DFT results

HSE06 on r2SCAN+rVV10 geometries gives a free-standing (001) slab of polar orthorhombic (Pca21) ZrO<sub>2</sub> with 3 cation layers (polar axis ∥ c, adsorbate-free) (remark: not checked against measurements) a bulk energy of the parent phase with respect to monoclinic P21/c bulk of 62.7 meV per cation. LDA on r2SCAN+rVV10 geometries predicts that a free-standing (011) slab of polar orthorhombic (Pca21) Hf<sub>0.5</sub>Zr<sub>0.5</sub>O<sub>2</sub> with 8 cation layers (alternating hafnium and zirconium planes, polar along c, oxygen atoms added in peroxide form, 3 for every 37 Å² of each face) (remark: not checked against measurements) has a bulk energy of the parent phase with respect to monoclinic P21/c bulk of 43.3 meV per cation and a vacuum level (VL) offset of the +P face with respect to the −P face of -1.06 eV. r2SCAN on r2SCAN+rVV10 geometries predicts that a free-standing (001) film of 4 cation layers cut from polar orthorhombic (Pca21) HfO2 (polar axis c, 1×2 cell, with 1 × (O²⁻ added on the positive face and O²⁻ taken off on the negative face) per 52 Å² cell) (remark: not checked against measurements) has a bulk energy of the parent phase with respect to monoclinic P21/c bulk of 61.7 meV per cation.